Computed values

When antiperovskite Y3SnC is calculated with GGA-PBEsol, the rise of the phonon-limited resistivity with temperature at 300 K is 0.38 % per K and the product of density and phonon-limited resistivity at 300 K is 161.3 μΩ cm g/cm³.

When rhombohedral SrCu2Ga (space group R-3m, #166) is calculated with GGA-PBEsol, the rise of the phonon-limited resistivity with temperature at 300 K is 0.35 % per K.

We ran GGA-PBEsol on orthorhombic ThRu (space group Cmcm, #63) and found that its rise of the phonon-limited resistivity with temperature at 300 K is 0.35 % per K.

We ran GGA-PBEsol on tetragonal Hf2Ge (space group I4/mcm, #140) and found that its rise of the phonon-limited resistivity with temperature at 300 K is 0.36 % per K.